Calculated properties

1. LaGe2 (lanthanum germanide) (space group P6/mmm): LDA DOS near E_F (about ±0.4 eV) 0.614 states/eV per atom
2. Fe2CoPt3NiRh (space group Pmm2), 1 + 1 superlattice: PBE DOS near E_F (about ±0.4 eV) 0.912 states/eV per atom, spin polarization near the Fermi level -24.55 %, maximum local spin moment 3.091 Bohr magnetons
3. Al-In-Mn-Ni compound AlInMnNi (space group P4mm), superlattice period 1 + 1: PBE+D2 DOS near E_F (about ±0.4 eV) 0.543 states/eV per atom, spin polarization near the Fermi level -9.99 %, maximum local spin moment 2.784 Bohr magnetons
4. ordered NbAs0.5P0.5 (space group Imm2): LDA DOS near E_F (about ±0.4 eV) 0.302 states/eV per atom
5. Al2Ga2N2PAs (space group Pm), superlattice period 1 + 1: rVV10 DOS near E_F (about ±0.4 eV) 0.106 states/eV per atom
6. ordered Fe2SbTe0.5Se0.5 (space group P-6m2), superlattice period 1 + 1: PBEsol DOS near E_F (about ±0.4 eV) 0.962 states/eV per atom, spin polarization near the Fermi level -30.17 %, maximum local spin moment 1.506 Bohr magnetons
7. GaAlSiO (space group P3m1): TPSS DOS near E_F (about ±0.4 eV) 0.352 states/eV per atom
8. Mn-Fe-Co-Ni compound MnFeCoNi2 (space group Pc), superlattice period 2 + 2: LDA DOS near E_F (about ±0.4 eV) 1.476 states/eV per atom, spin polarization near the Fermi level -14.26 %, maximum local spin moment 2.720 Bohr magnetons
9. Au-Cu-Sn compound Au3CuSn4 (space group P2/m): LDA (VWN) DOS near E_F (about ±0.4 eV) 0.356 states/eV per atom
10. ScVAlAs (space group Pm): PBEsol DOS near E_F (about ±0.4 eV) 0.617 states/eV per atom
11. PdRh (space group R-3m), 1 + 1 superlattice: r2SCAN DOS near E_F (about ±0.4 eV) 1.537 states/eV per atom
12. ZrWN2 (zirconium tungsten nitride) (space group P-6m2): WC DOS near E_F (about ±0.4 eV) 0.405 states/eV per atom